Calculated properties

crystal  symmetry  method  remark  K/G  longitudinal acoustic velocity [km s⁻¹]  sound velocity v<sub>T</sub> (shear mode) [km s⁻¹]  average acoustic velocity [km s⁻¹]  Debye temperature [K]  minimum lattice contribution to the thermal conductivity [W/m-K]  experiment
C<sub>2</sub>H<sub>9</sub>N<sub>4</sub>O<sub>5</sub>P  P-1  r2SCAN+rVV10  -  3.00  4.19  2.01  2.27  322  1.0  -
Ag<sub>2</sub>ZnGa<sub>3</sub>  C2/m  r²SCAN  metallic, and in good metals electrons carry most of the heat  5.14  3.55  1.40  1.58  184  0.54  -
Sr<sub>2</sub>Al<sub>2</sub>Ge<sub>3</sub>  C2/m  r²SCAN  metallic, and in good metals electrons carry most of the heat  1.58  4.73  2.77  3.08  313  0.67  -
MoNiPt<sub>6</sub>  P4/mmm  r²SCAN  metallic, and in good metals electrons carry most of the heat  2.59  4.57  2.31  2.59  314  0.85  -
Mg<sub>3</sub>Ag<sub>3</sub>Zn<sub>2</sub>Ga  P-62m  r²SCAN  metallic, and in good metals electrons carry most of the heat  2.30  4.23  2.22  2.48  287  0.73  -
Y<sub>3</sub>MgN  R-3c  r²SCAN  metallic, and in good metals electrons carry most of the heat  1.40  5.69  3.44  3.80  397  0.86  -
C<sub>4</sub>H<sub>16</sub>I<sub>4</sub>N<sub>2</sub>O<sub>2</sub>Pb  P2<sub>1</sub>/c  r2SCAN+rVV10  -  2.27  2.83  1.49  1.66  207  0.57  -
ordered ZrGa<sub>0.5</sub>Al<sub>2.5</sub>  Pbam  r²SCAN  metallic, and in good metals electrons carry most of the heat  1.61  6.54  3.81  4.23  490  1.2  -
LaMnSe<sub>3</sub>  Pnma  r²SCAN  metallic, and in good metals electrons carry most of the heat  2.40  4.21  2.18  2.44  255  0.59  -
CoSi  P2<sub>1</sub>/c  r²SCAN  metallic, and in good metals electrons carry most of the heat  1.77  7.79  4.43  4.92  668  1.9  CoSi (B20, P213): Debye temperature 625 K (from elastic constants)
Cu2ZnSiTe2Se2  Fmm2  r²SCAN  -  2.15  4.28  2.29  2.56  265  0.60  -
Co<sub>2</sub>Fe<sub>3</sub>P<sub>6</sub>TeO<sub>24</sub>  P1  r2SCAN+U  -  2.27  7.09  3.74  4.18  540  1.5  -
C4H7Al3FN2O12P3  P-1  r2SCAN+rVV10  -  1.84  5.22  2.93  3.26  428  1.2  -
CuGa<sub>2</sub>Te<sub>4</sub>  P-42m  r2SCAN+rVV10  metallic, and in good metals electrons carry most of the heat  2.40  3.31  1.71  1.92  186  0.40  -
Pd<sub>12</sub>ZnBi<sub>3</sub>  P4/mmm  r²SCAN  metallic, and in good metals electrons carry most of the heat  3.31  4.09  1.90  2.14  250  0.68  -
CuHg2BSe4  I-4  r²SCAN  -  2.71  3.69  1.83  2.06  217  0.51  -
Ba<sub>2</sub>VN<sub>3</sub>  Cmce  r²SCAN  -  2.40  4.76  2.47  2.76  311  0.77  -
ordered Ca<sub>2</sub>In<sub>0.5</sub>Al<sub>0.5</sub>  C2/c  r²SCAN  metallic, and in good metals electrons carry most of the heat  1.92  4.23  2.34  2.61  244  0.49  -
NbAl<sub>12</sub>  Im-3  r²SCAN  metallic, and in good metals electrons carry most of the heat  3.02  6.17  2.95  3.32  384  1.0  -
Zr<sub>2</sub>RhGe<sub>2</sub>  C2/m  r²SCAN  metallic, and in good metals electrons carry most of the heat  2.13  5.63  3.02  3.38  385  0.96  -
Ba2YInTe5  Cmc21  r2SCAN+rVV10  -  1.80  3.17  1.79  1.99  179  0.34  -
Ca<sub>2</sub>Pd<sub>2</sub>Sn  Fdd2  r²SCAN  metallic, and in good metals electrons carry most of the heat  2.60  3.93  1.98  2.22  232  0.54  -
BaSnTeO6  P-31c  r²SCAN  -  2.27  5.18  2.73  3.05  361  0.94  -
Hf3Ru2Zn  P4/mmm  r²SCAN  metallic, and in good metals electrons carry most of the heat  1.90  4.78  2.66  2.96  342  0.85  -
C14H11DyN2O11  P-1, #2  r2SCAN+rVV10  -  2.02  4.49  2.45  2.74  383  1.2  -
rhombohedral graphite (C)  R-3m  r2SCAN+rVV10  metallic, and in good metals electrons carry most of the heat  1.35  11.9  7.30  8.06  1164  3.5  C (diamond, Fd-3m): longitudinal speed of sound 17.5 km/s, transverse speed of sound 12.3 km/s (derived from measured elastic constants), Debye temperature 2240 K (0 K)
SrCrIrP<sub>2</sub>  I-4m2  r²SCAN  metallic, and in good metals electrons carry most of the heat  2.05  4.56  2.48  2.77  311  0.76  -
ZrTaNb<sub>6</sub>  Amm2  r²SCAN  metallic, and in good metals electrons carry most of the heat  5.86  4.62  1.72  1.96  220  0.64  -
Y6BiP3S2  C2/m  r²SCAN  metallic, and in good metals electrons carry most of the heat  1.50  5.48  3.26  3.61  373  0.81  -
PtZnAl<sub>2</sub>  Cmcm  r²SCAN  metallic, and in good metals electrons carry most of the heat  2.21  4.49  2.38  2.66  317  0.83  -
Fe<sub>6</sub>AlB<sub>2</sub>  Immm  r²SCAN  metallic, and in good metals electrons carry most of the heat  2.02  6.61  3.61  4.02  550  1.6  -
Y<sub>2</sub>PdPtGa<sub>4</sub>  Amm2  r²SCAN  metallic, and in good metals electrons carry most of the heat  1.94  4.69  2.59  2.89  327  0.79  -